crystal, space group, case, functional, remark, vacuum work function [eV]
HfTa2TiSe8, -, "I-on-Se substitution (site 1 of 8) in a sheet, 1 in 32", DFT-r2SCAN, doubtful, 5.2
Nb4VGa3, "I4/mcm, #140", "(101) face, 4.4 Å film", DFT-HSE06, -, 3.9
Zr6GeSb2, "P-62m, #189", "(10-10) face, 6.5 Å film", DFT-HSE06, -, 3.7
Zr2TiVC4, R3m, "(11-20) surface, 4.7 Å film", DFT-PBEsol, -, 3.8
Cs2PdAuO4, "Amm2, #38", "(010) face, 5.2 Å film", DFT-PBEsol, -, 3.0
KAgF5, C2/m, "(100) surface, 4.2 Å film", DFT-HSE06, -, 9.2
BaRuP, "P4/nmm, #129", "(101) face, 7.4 Å film", optB88-vdW, -, 3.3
IrSbAs, P21/c, "(001) surface, 14.7 Å film", HISS, -, 4.8
Sc3Sb2Te, -, "thin film exposing the (010) face, about 12 Å thick ({110} on the underlying cubic axes), with Bi for the outermost Sb", SOGGA, -, 4.0
TiPd4, "I4/m, #87", "(001) face, 3.8 Å film", mBEEF, -, 4.6
Sc4Zn3Al, R-3m, "(11-20) surface, 7.0 Å film", DFT-r2SCAN, -, 4.0
ZrSnS2Te2, "Pm, #6", "atomically thin sheet, 2 layers", HSE06+D3(BJ), doubtful, 5.6
Ca3PdIn3Ge2, "P-62m, #189", "(10-10) face, 18.9 Å film", optB88-vdW, -, 3.3
RhSn4, "Ccce, #68", "(110) face, 11.1 Å film", DFT (LDA), -, 4.4
HfNbSn2S8, "Pm, #6", "atomically thin sheet, 2 layers", r2SCAN+SOC, doubtful, 5.8
Ti2Nb3Ru5, -, "(100) film, about 13 Å thick ({211} on the underlying cubic axes)", DFT-r2SCAN, -, 4.1
Ti4Nb4Rh, I4/mmm, "(110) surface, 13.6 Å film", DFT-PBEsol, -, 4.8
titanium monosilicide, "Cmcm, #63", "(010) face, 14.0 Å film", vdW-DF2, -, 3.9
TaPt, "Pmma, #51", "(001) face, 14.9 Å film", DFT-HSE06, -, 3.8
Nb6MoRu, "I4/mmm, #139", "(100) face, 6.8 Å film", DFT-r2SCAN, -, 4.5
V5W4Ru, -, "(101) film, about 9 Å thick ({510} on the underlying cubic axes), with Cr for the outermost V", DFT-PBEsol, -, 4.1
α′-Ag3In, "Pm-3m, #221", "(111) face, 9.6 Å film", BEEF-vdW, -, 4.5
AgSn, "I4/m, #87", "(110) face, 7.5 Å film", DFT-HSE06, -, 4.3
BaCaZn, "P4/nmm, #129", "(101) face, 11.1 Å film", HSEsol, -, 2.9
WC-type hafnium monosulfide, -, "(11-20) face, 6.7 Å film", WC, doubtful, 3.7
Y2SiS, "I4_1/amd, #141", "(101) face, 10.1 Å film", DFT-HSE06, -, 4.1
Ti4SnC2Se, "P-6m2, #187", "(11-20) face, 4.8 Å film", DFT-r2SCAN, -, 3.8
HfGe2BiO8, -, "thin film exposing the (100) face, about 10 Å thick, with Se for the outermost O", vdW-DF2, -, 6.0
UCuPO, "P4/nmm, #129", "(100) face, 7.4 Å film", DFT-PBEsol, -, 3.7
Mn2Ni4Zn3, "C2/m, #12", "(110) face, 9.9 Å film", DFT-HSE06, doubtful, 4.0
CaMnRuSi2, "I-4m2, #119", "(100) face, 4.0 Å film", DFT-HSE06, -, 3.5
NbGeAs, "P4/nmm, #129", "(100) face, 8.9 Å film", DFT-PBEsol, -, 4.5